Crystal, Space group, Method, Linear dichroism of the S K edge [Mb], Depth of the S K edge's first peak under the conduction band by the Bethe-Salpeter equation [eV]
LiMoS2, P-1, BSE on r2SCAN, 0.40, 0.4